First-principles data

| Compound | Symmetry | Case | Functional | Remark | Result |
|---|---|---|---|---|---|
| Nb2MgPbSr2O9 | P-3m1 | - | MACE-MPA-0 (machine-learned potential) | - | VRH shear modulus G 69.11 GPa; Young's modulus (Voigt–Reuss–Hill average) 176.2 GPa; single-crystal elastic constant C11 229.4 GPa; single-crystal elastic constant C12 87.32 GPa; single-crystal elastic constant C13 80.66 GPa; single-crystal elastic constant C33 219.3 GPa |
| W2CuAl5 | P4/mmm | neutral H interstitial, 32-atom cell | r²SCAN | - | maximum host-atom displacement 0.090 Å |
| MoWSe4 | P-6m2 | neutral tungsten vacancy (V_W), calculated in a cell of 24 atoms | optB86b-vdW | doubtful | total magnetization of the cell 0.481 μ_B; largest on-site spin moment 0.069 μ_B |
| VNbN2 | Pmma | - | GGA-PBEsol | - | average DOS within approximately ±0.4 eV of the Fermi level 0.367 states/eV per atom |
| WMoN2 | P63/mmc | - | PET-MAD-S 1.6 (machine-learned potential) | - | compression modulus 299 GPa |
| ScFeCl6 | R3 | - | LDA | doubtful | hole effective mass (harmonic mean over directions) 3.429 m0 |
| AuScGe(11-20) | P63mc | slab thickness = 8.6 Å | MACE-MPA-0 (machine-learned potential) | - | surface energy σ 1.16 J m⁻² |
| SnGeS2 | Pmc21 | - | rev-vdW-DF2 | - | electron band mass 0.33 m0 |
| Ge(111) | - | 10.0 Å layer with hydrogen surface passivation | HSE | - | electron affinity χ 3.85 eV |
| In2Ga2AlAs3P2 | Cm | - | SevenNet-l3i5 (machine-learned potential) | - | VRH shear modulus G 32.11 GPa; Young's modulus (Voigt–Reuss–Hill average) 81.50 GPa; maximum zone-centre phonon frequency ω_max of the modelled cell 385.6 cm-1; ΔE_mix vs. Cm In2Ga2AlP5 and Cm In2Ga2AlAs5 0.776 meV/atom |
| Zn4SSeTe2 | Pm | - | GGA-PBEsol | - | enthalpy of formation -0.53 eV atom⁻¹ |
| C54 TiSi2(110) | - | slab thickness = 8.2 Å | GGA-PBEsol | - | average DOS within approximately ±0.2 eV of the Fermi level 0.563 states/eV per atom |
| Al2GaAs3 | - | (010) film, approximately 12 Å thick, {110} in cubic notation | revPBE | - | ionization energy 4.98 eV |
| NiRu | P4/mmm | (110) surface, 10.9 Å film | r²SCAN | - | average DOS within approximately ±0.2 eV of the Fermi level 1.364 states/eV per atom |
| Mg3Sn | - | (0001) film, about 13 Å thick, with In for the outermost Mg | GGA-PBEsol | - | work function φ 4.02 eV |
| V2Si3C5 | P3m1 | gallium at the silicon position (Ga_Si) (site 2 of 3), 1 out of 12 | r²SCAN | - | average DOS within approximately ±0.4 eV of the Fermi level 0.333 states/eV per atom |